Calculated properties

At the PET-OMat-S (machine-learned potential) level, orthorhombic Mg3VO4 [Cmmm, No. 65] (remark: not the ground state) shows a polycrystalline shear modulus in the Voigt-Reuss-Hill approximation of 106.0 GPa, an E_VRH of 256.9 GPa, a Poisson's ratio (Voigt–Reuss–Hill average) of 0.212, a speed of sound (longitudinal, polycrystalline) of 8.610 km/s, a polycrystalline shear wave velocity of 5.204 km/s and a Debye temperature (elastic) of 795.9 K.

At the PET-OMat-S (machine-learned potential) level, ZrNb4 [C2/m] shows a polycrystalline shear modulus in the Voigt-Reuss-Hill approximation of 12.55 GPa, an E_VRH of 36.55 GPa, a Poisson's ratio (Voigt–Reuss–Hill average) of 0.456, a speed of sound (longitudinal, polycrystalline) of 4.405 km/s, a polycrystalline shear wave velocity of 1.249 km/s and a Debye temperature (elastic) of 158.6 K.

According to PET-OMat-S (machine-learned potential), orthorhombic Ba4PBr5 [Immm, No. 71] has a polycrystalline shear modulus in the Voigt-Reuss-Hill approximation of 9.35 GPa, an E_VRH of 23.70 GPa, a highest Γ-point phonon frequency of the simulation cell of 193.6 1/cm, a Poisson's ratio (Voigt–Reuss–Hill average) of 0.268, a speed of sound (longitudinal, polycrystalline) of 2.735 km/s and a polycrystalline shear wave velocity of 1.539 km/s.

At the SevenNet-0 (machine-learned potential) level, cubic Ni2Sn [Fd-3m, No. 227] shows a polycrystalline shear modulus in the Voigt-Reuss-Hill approximation of 19.84 GPa, an E_VRH of 57.21 GPa, an elastic tensor component C11 of 180.3 GPa, an elastic tensor component C12 of 153.8 GPa, an elastic tensor component C44 of 26.07 GPa and a Poisson's ratio (Voigt–Reuss–Hill average) of 0.441.

At the PET-MAD-S 1.6 (machine-learned potential) level, tetragonal ordered ZrVSn0.25Ge0.75 [I4mm, No. 107] shows a polycrystalline shear modulus in the Voigt-Reuss-Hill approximation of 46.38 GPa, an E_VRH of 124.5 GPa, a highest Γ-point phonon frequency of the simulation cell of 289.3 1/cm, an alloy formation enthalpy from the P4/nmm parent compounds ZrVSn and ZrVGe of 20.26 meV per atom, a Poisson's ratio (Voigt–Reuss–Hill average) of 0.342 and a speed of sound (longitudinal, polycrystalline) of 5.227 km/s.

At the MACE-MPA-0 (machine-learned potential) level, orthorhombic Zr2NiSb [Amm2, No. 38] shows a polycrystalline shear modulus in the Voigt-Reuss-Hill approximation of 55.97 GPa, an E_VRH of 146.0 GPa, a Poisson's ratio (Voigt–Reuss–Hill average) of 0.304, a speed of sound (longitudinal, polycrystalline) of 5.106 km/s, a polycrystalline shear wave velocity of 2.710 km/s and a Debye temperature (elastic) of 333.5 K.

According to HSE, Ti6SeO5 [P-62m] has a polycrystalline shear modulus in the Voigt-Reuss-Hill approximation of 143.3 GPa, an E_VRH of 354.0 GPa, a highest Γ-point phonon frequency of the simulation cell of 498.7 1/cm, an alloy formation enthalpy from the P-6m2 parent compounds TiO and TiSe of 256.0 meV per atom, a Poisson's ratio (Voigt–Reuss–Hill average) of 0.235 and a speed of sound (longitudinal, polycrystalline) of 8.471 km/s.

At the SevenNet-0 (machine-learned potential) level, rhombohedral Ag3TeF [R3, No. 146] shows a polycrystalline shear modulus in the Voigt-Reuss-Hill approximation of 3.50 GPa, an E_VRH of 9.88 GPa, an elastic tensor component C11 of 48.38 GPa, an elastic tensor component C12 of 41.78 GPa, an elastic tensor component C13 of 17.29 GPa and an elastic tensor component C33 of 10.10 GPa.

At the PET-OMAD-S (machine-learned potential) level, orthorhombic Sr3Ga2SnPb [Imm2, No. 44] shows a polycrystalline shear modulus in the Voigt-Reuss-Hill approximation of 21.96 GPa, an E_VRH of 54.23 GPa, a Poisson's ratio (Voigt–Reuss–Hill average) of 0.235, a speed of sound (longitudinal, polycrystalline) of 3.346 km/s, a polycrystalline shear wave velocity of 1.970 km/s and a Debye temperature (elastic) of 208.0 K.

At the GGA-PBEsol level, Zn4P2IBr [I-4] shows a polycrystalline shear modulus in the Voigt-Reuss-Hill approximation of 19.08 GPa, an E_VRH of 50.32 GPa, an elastic tensor component C11 of 60.41 GPa, an elastic tensor component C12 of 37.19 GPa and an elastic tensor component C13 of 37.96 GPa.

According to GGA-PBEsol, Ba3SiSe3SO [Cm] has a polycrystalline shear modulus in the Voigt-Reuss-Hill approximation of 15.14 GPa, an E_VRH of 39.88 GPa, a highest Γ-point phonon frequency of the simulation cell of 849.9 1/cm, an alloy formation enthalpy from the R3m parent compounds Ba3SiS4O and Ba3SiSe4O of -2.993 meV per atom, a Poisson's ratio (Voigt–Reuss–Hill average) of 0.317 and a speed of sound (longitudinal, polycrystalline) of 3.487 km/s.

According to PET-MAD-S 1.6 (machine-learned potential), orthorhombic B5N3Sb2 [Imm2, No. 44] has a polycrystalline shear modulus in the Voigt-Reuss-Hill approximation of 55.60 GPa, an E_VRH of 138.4 GPa, a Poisson's ratio (Voigt–Reuss–Hill average) of 0.245, a speed of sound (longitudinal, polycrystalline) of 5.622 km/s, a polycrystalline shear wave velocity of 3.268 km/s and a Debye temperature (elastic) of 487.9 K.

According to PET-OMat-S (machine-learned potential), CrPdFeNi3 [R3m] (remark: not the ground state) has a polycrystalline shear modulus in the Voigt-Reuss-Hill approximation of 72.08 GPa, an E_VRH of 186.9 GPa, a highest Γ-point phonon frequency of the simulation cell of 397.6 1/cm, an alloy formation enthalpy from the F-43m parent compounds CrPdNi4 and CrPdFe4 of -4.697 meV per atom, a Poisson's ratio (Voigt–Reuss–Hill average) of 0.296 and a speed of sound (longitudinal, polycrystalline) of 5.340 km/s.

At the MACE-MPA-0 (machine-learned potential) level, monoclinic CsRb2Ir3Se6 [Cm, No. 8] shows a polycrystalline shear modulus in the Voigt-Reuss-Hill approximation of 28.35 GPa, an E_VRH of 72.56 GPa, a Poisson's ratio (Voigt–Reuss–Hill average) of 0.280, a speed of sound (longitudinal, polycrystalline) of 3.546 km/s, a polycrystalline shear wave velocity of 1.961 km/s and a Debye temperature (elastic) of 221.2 K.

According to GGA-PBEsol, monoclinic ordered Cd0.25Hg0.5Zn0.25Te [Cm, No. 8] has a polycrystalline shear modulus in the Voigt-Reuss-Hill approximation of 15.76 GPa, an E_VRH of 42.16 GPa, a Poisson's ratio (Voigt–Reuss–Hill average) of 0.338, a speed of sound (longitudinal, polycrystalline) of 3.047 km/s, a polycrystalline shear wave velocity of 1.508 km/s and a Debye temperature (elastic) of 157.7 K.

At the MACE-MPA-0 (machine-learned potential) level, trigonal NaGeSb [P3m1, No. 156] shows a polycrystalline shear modulus in the Voigt-Reuss-Hill approximation of 11.73 GPa, an E_VRH of 31.11 GPa, an elastic tensor component C11 of 58.33 GPa, an elastic tensor component C12 of 20.09 GPa, an elastic tensor component C13 of 21.87 GPa and an elastic tensor component C33 of 33.22 GPa.

At the GGA-PBEsol level, cubic RuIr7 [Fm-3m, No. 225] shows a polycrystalline shear modulus in the Voigt-Reuss-Hill approximation of 248.8 GPa, an E_VRH of 613.5 GPa, an elastic tensor component C11 of 647.5 GPa, an elastic tensor component C12 of 250.9 GPa, an elastic tensor component C44 of 289.5 GPa and a Poisson's ratio (Voigt–Reuss–Hill average) of 0.233.

According to PET-OMat-S (machine-learned potential), tetragonal LaCo2Ga2B [P4/mmm, No. 123] has a polycrystalline shear modulus in the Voigt-Reuss-Hill approximation of 60.87 GPa, an E_VRH of 154.1 GPa, an elastic tensor component C11 of 238.1 GPa, an elastic tensor component C12 of 47.47 GPa, an elastic tensor component C13 of 67.81 GPa and an elastic tensor component C33 of 155.7 GPa.

At the GGA-PBEsol level, monoclinic KRb2Sc3Te6 [Cm, No. 8] shows a polycrystalline shear modulus in the Voigt-Reuss-Hill approximation of 18.65 GPa, an E_VRH of 46.95 GPa, a highest Γ-point phonon frequency of the simulation cell of 239.0 1/cm, an alloy formation enthalpy from the R3m parent compounds RbScTe2 and KScTe2 of 1.803 meV per atom, a Poisson's ratio (Voigt–Reuss–Hill average) of 0.259 and a speed of sound (longitudinal, polycrystalline) of 3.479 km/s.

At the MACE-MPA-0 (machine-learned potential) level, V2MoCr [Fm-3m] shows a polycrystalline shear modulus in the Voigt-Reuss-Hill approximation of 67.72 GPa, an E_VRH of 186.1 GPa, an elastic tensor component C11 of 420.8 GPa, an elastic tensor component C12 of 159.2 GPa, an elastic tensor component C44 of 42.15 GPa and a Poisson's ratio (Voigt–Reuss–Hill average) of 0.374.

At the PET-OMAD-S (machine-learned potential) level, tetragonal Mg3RhCu2 [P4/mmm, No. 123] shows a polycrystalline shear modulus in the Voigt-Reuss-Hill approximation of 40.87 GPa, an E_VRH of 105.3 GPa, an elastic tensor component C11 of 116.6 GPa, an elastic tensor component C12 of 70.56 GPa, an elastic tensor component C13 of 69.50 GPa and an elastic tensor component C33 of 98.58 GPa.

At the PET-OMat-S (machine-learned potential) level, BaSrCa2Zn [P4/mmm] shows a polycrystalline shear modulus in the Voigt-Reuss-Hill approximation of 7.83 GPa, an E_VRH of 20.27 GPa, an elastic tensor component C11 of 29.02 GPa, an elastic tensor component C12 of 10.01 GPa, an elastic tensor component C13 of 10.62 GPa and an elastic tensor component C33 of 26.85 GPa.

According to GGA-PBEsol, monoclinic La2Bi2O4SeS [Pm, No. 6] has a polycrystalline shear modulus in the Voigt-Reuss-Hill approximation of 22.01 GPa, an E_VRH of 60.50 GPa, a highest Γ-point phonon frequency of the simulation cell of 441.0 1/cm, an alloy formation enthalpy from the P21/m parent compounds LaBiO2Se and LaBiO2S of 3.065 meV per atom, a Poisson's ratio (Voigt–Reuss–Hill average) of 0.374 and a speed of sound (longitudinal, polycrystalline) of 3.908 km/s.

At the PET-OMAD-S (machine-learned potential) level, tetragonal AgPtPd2 [P4/mmm, No. 123] shows a polycrystalline shear modulus in the Voigt-Reuss-Hill approximation of 56.53 GPa, an E_VRH of 153.9 GPa, an elastic tensor component C11 of 231.2 GPa, an elastic tensor component C12 of 152.2 GPa, an elastic tensor component C13 of 168.7 GPa and an elastic tensor component C33 of 228.8 GPa.